DFT results

## Sr4Sb2O in I4mm
r2SCAN results
bulk modulus: 42 GPa

## Na3LiSe2 in P-4m2
BEEF-vdW results
remark: doubtful
hole mass (harmonic mean over directions): 0.797 m_e